Simulation summary

Calculations on monoclinic ReAu3Cu in C2/c (biaxially strained by -3% in the (100) plane) with MACE-MPA-0 (machine-learned potential) (remark: doubtful: the cells may differ in a second way, such as a distortion that only some of them made, so their differences needn't come from the stated change) yield an energy relative to the unstrained cell of 5.355 meV/atom and a mean in-plane stress, positive in tension of -2.602 GPa.

With HSE06, we obtain for orthorhombic In2Au4SbBi in Fmmm (remark: doubtful) a density of states within about 0.2 eV of the Fermi level of 0.294 states/eV per atom.